compound  case  functional  remark  result
(100)-oriented Si₀.₅Ge₀.₅ with a 2×1 surface whose dimer atoms each carry one Cl  etch step (*Ge)SiCl3 + H(g) → *Ge• + SiHCl3(g) (H• breaking the last Si-Ge back bond, from the Si side; once the site has reacted with 2 Cl2), at a site with one Si that starts bonded to Cl at 2.07, Cl at 2.07, Cl at 2.08, Cl at 2.69 and Ge at 2.55 Å, whose 2.55 Å bond breaks, 1.22 nm² cell  HSE06-D3(BJ)//r2SCAN+rVV10  includes the strain of a crowded layer; its k-points omit Γ, so the gap may be too wide; one random arrangement of the alloy  calculated thin-slab bandgap (before the etch step, surface states included) 1.97 eV; HOMO level of the slab before the etch step (E_vac = 0) -6.76 eV; pre-reaction lowest unoccupied energy level of the slab with respect to vacuum -4.78 eV
hydrogen-terminated silicon (110) with one Si-H bond per top-layer atom  etch step (*Si)SiH3 → *SiH + SiH2(g) (SiH2 leaving; once the site has reacted with 2 H2), 1.25 nm² cell  HSE06-D3(BJ)//r2SCAN+rVV10  its k-points omit Γ, so the gap may be too wide  calculated thin-slab bandgap (before the etch step, surface states included) 2.54 eV; HOMO level of the slab before the etch step (E_vac = 0) -5.57 eV; pre-reaction lowest unoccupied energy level of the slab with respect to vacuum -3.03 eV
(101) surface of α-cristobalite SiO₂ with 4.9 Q³ silanols per nm²  reaction O-Si(SiCl3)(OH)2* + H2O → O-Si(OH)3* + SiHCl3 (co-reactant's ligand exchange; following O-H* + Si2Cl6 → O-Si(SiCl3)Cl2* + HCl and then O-Si(SiCl3)Cl2* + H2O → O-Si(SiCl3)Cl(OH)* + HCl and then O-Si(SiCl3)Cl(OH)* + H2O → O-Si(SiCl3)(OH)2* + HCl; the grafted Si is bonded to one O of the surface; SiCl3 = trichlorosilyl), 1.63 nm² cell  HSE06-D3(BJ)//r2SCAN+rVV10  -  calculated electronic gap of the thin slab model with its surface states prior to the reaction step 6.90 eV; E_HOMO (slab, vs. vacuum, before reaction) -8.38 eV; lowest unoccupied energy level of the starting slab with respect to vacuum -1.48 eV; calculated electronic gap of the thin slab model with its surface states in the TS structure 4.75 eV; calculated electronic gap of the thin slab model with its surface states following the reaction and release of any volatile product 7.32 eV; highest occupied level of the slab relative to the vacuum level after the reaction and removal of any gaseous product -8.78 eV
amorphous Si₂N₂O terminated with 1.7 NH₂, 3.4 OH and 3.4 NH groups per nm²  etch step (*N)(*O)2Si(NH2) + HCl(g) → (*N)(*O)2SiCl + NH3(g) (HCl replacing NH2), at the Si that starts bonded to O at 1.63, O at 1.64, N at 1.71 and N at 1.72 Å, whose 1.71 Å bond breaks, 1.18 nm² cell  HSE06-D3(BJ)//r2SCAN+rVV10  one patch of a glass that a learned potential made; one site of one small amorphous model; the saddle covers only a later part of the step; the surface is metastable, as it has a lower form  calculated thin-slab bandgap (transition state, surface states included) 5.04 eV